First-principles data

Compound & Space group & Case & Functional & Remark & Result \\
\hline
V$_2$MoSe$_6$ & C2/m & - & rVV10 & doubtful & density of states within about 0.2 eV of the Fermi energy 0.399 states/eV per atom \\
Fe$_7$Co(100) slab & I4/mmm & 7.9 Å film & DFT (r2SCAN) & - & magnetic moment per atom 2.63 μB/atom \\